DFT results

Ba2SnBiO6 (Fm-3m) was studied in TPSS (remark: doubtful: it includes the strain energy of another functional's geometry), where its formation energy per atom equals -2.1 eV/atom.
tetragonal Cs₂MgPbS₄ (I4̄2m) was studied in MS-B86bl, where its formation energy per atom equals -0.9 eV/atom.
NbAl3 (P63/mmc) was studied in r²SCAN, where its formation energy per atom equals -0.3 eV/atom. Experiment gives NbAl3 (I4/mmm) a formation enthalpy of -28.4 kcal/mol, or -0.308 eV/atom (298 K).
Within HSE, trigonal Ba₃HfO₉Zr₂ (P3̄m1) is found to have a formation energy per atom of -3.4 eV/atom.